First-principles data

- intermediate of the gas-phase ligand exchange Ir(acac)(CO)2 + TiCl4 → IrCl(CO)2 + Ti(acac)Cl3, singlet, with both the old and the new bonds; acac: acetylacetonate: ωB97M-V//ωB97X-D3(BJ) (remark: not checked against measurements) relative enthalpy ΔH at 298 K (isolated reactants taken as zero) -53.2 kJ mol⁻¹
- aqueous cleavage of the Hf-O bond in Hf(OH)$_{3}$-OY(OH)$_{2}$(H$_{2}$O) (cluster model of doped or mixed HfO$_{2}$) by HF with H$_{3}$O⁺, reactants plus 3 explicit H2O, preformed etchant complex conc. 1 M, incoming group attaches to the metal first: ωB97M-V/SMD//B3LYP-D4 (remark: this method missed its lab check; the metal has fewer neighbors than in many solids, so may react far more easily than its film; the metal may hold too few waters; ωB97M-V's barriers on metals are below measured ones; forms with a further bridge, which can be much lower, were left out) log10(k$_{Eyring}$/s⁻¹) per bond at 25 °C with 1 mol/L pre-associated etchant 3.7
- amorphous In-Ga mixed oxide with a molar In-to-Ga ratio of 1:1, In atom (bonded to 4 O; to 5 O without the defect; 2.33 Å from the defect) at an O vacancy (charge 0; the missing O was bonded to 3 In and 1 Ga; nearest metals Ga at 1.6 Å, In at 2.1 Å, In at 2.3 Å, In at 2.6 Å and In at 3.2 Å): r²SCAN (remark: not checked against measurements; a learned potential made the glass; with the core hole its sign may differ) initial-state In 1s core-level shift (CLS) from the mean In binding energy in the defect-free film 0.26 eV, defect-induced initial-state shift in the In 1s binding energy of the same atom 0.20 eV
- In–As bond scission in In(OH)$_{2}$(H$_{2}$O)-AsH$_{2}$, a molecular model of InAs, via acidic hydrolysis with H$_{3}$O⁺ in water, microsolvated by 2 additional H2O, c(etchant) = 1 mol/L, bond hydrolysis: PBE0-D3(BJ)/SMD//B3LYP-D4 (remark: this method missed its lab check; the metal has fewer neighbors than in many solids, so may react far more easily than its film; the metal may hold too few waters; ωB97M-V's barriers on metals are below measured ones) Gibbs free energy barrier at 25 °C (largest rise from the reactants or any preceding minimum) 86.5 kJ mol⁻¹, log10(k$_{Eyring}$/s⁻¹) per bond at 25 °C with 1 mol/L etchant -2.4
- HCl* decomposition into Cl* + H* on aluminum/rhodium-terminated RhAl(110) with 8.9 oxygen atoms per nm² already adsorbed, slab cell with a surface area of 1.01 nm²: harmonic transition-state theory on rev-vdW-DF2 (remark: this method missed its lab check on clean surfaces' barriers; the saddle has no imaginary mode on a rigid slab; the surface itself rearranges; may include a further rebuilding of the surface; any barrier to entering the layer is left out) decadic logarithm of the reactive sticking coefficient at 300 °C in the absence of blocking by the layer -0.2
- amorphous In-Ga mixed oxide with a molar In-to-Ga ratio of 1:5, Ga atom (bonded to 5 O at 1.81 to 2.20 Å), defect-free, melt-quenched sample 5: r²SCAN (remark: such values missed their lab check; a learned potential made the glass; the sign means little, as η is near 1) ⁷¹Ga NMR quadrupolar coupling parameter C_Q -23.2 MHz, electric field gradient asymmetry parameter 0.95
- NiSi in Pnma, no. 62, interstitial bromine, kick-out configuration with Br on the Si site, in equilibrium with 1 bar HBr and 1 bar H$_{2}$, provided no compound precipitates: r2SCAN+rVV10 on rescaled r2SCAN geometries (remark: not checked against measurements; the small cell strains the interstitial, raising its energy) log10 of the equilibrium concentration of dissolved Br in atoms per host atom at 100 °C -85.3, log10 of the equilibrium concentration of dissolved Br in atoms per host atom at 400 °C -49.6, log10 of the equilibrium concentration of dissolved Br in atoms per host atom at 800 °C -33.0
- F migration (inward) at PtSi(011) (Si termination), b < a < c convention, F at 1.3 atoms/nm², from its ground-state adsorption site into its ground-state site within 2.37 Å: RPBE on rescaled rev-vdW-DF2 geometries (remark: not checked against measurements; the saddle leads to a state with a displaced host atom) overall classical barrier height (ZPE excluded) 4.55 eV